Simulation summary

Task: estimate the vdW-DF2 result for PdGe2 in #64 (in the CoGe2 lattice).
Answer: density of states within about 0.4 eV of the Fermi level 0.300 states/eV per atom

Task: estimate the PBEsol result for Hf3IrAu2Al3 in #189 (external pressure of 8 GPa).
Answer: calculated band gap 0.00 eV

Q: What does r2SCAN give for Ni2InSn2 in #156?
A: The volume is 18.1 Å³/atom.

Q: What does HSE06+D3 give for TiP2O6F2 in #164?
A: The volume is 12.9 Å³/atom.